First-principles data

r2SCAN meta-GGA predicts that La(OH)Se (space group P21/m, #11) has an electron mass (along b) of 1.1 m_e, an electron mass (at 8° from a) of 1.4 m_e and an electron mass (at 8° from the normal to the ab plane) of 2.2 m_e.